Computed values

- HgZn3Te4 (P-43m), ordered P-42m structure: Stillinger-Weber (force field) energy relative to the P-43m order 0.000 meV/atom
- GaB3P4 (Amm2), ordered Ima2 structure: DFT-PBE (remark: doubtful: it includes the strain energy of another functional's geometry) energy relative to the P-43m order 8.847 meV/atom
- Sn3SiC4 (Amm2), Imm2 order: rSCAN (remark: doubtful: it includes the strain energy of another functional's geometry) energy relative to the P-43m order 35.49 meV/atom
- Al4Sb3P (Amm2), ordered Ima2 structure: DFT-PBE (remark: doubtful: it includes the strain energy of another functional's geometry) energy relative to the P-43m order 9.115 meV/atom
- Ga3Al5Au4 (P-42m), P-42m-type order, 58% pairs of dissimilar atoms: DFT-PBEsol (remark: doubtful: it includes the strain energy of another functional's geometry) energy relative to the P-43m order 3.116 meV/atom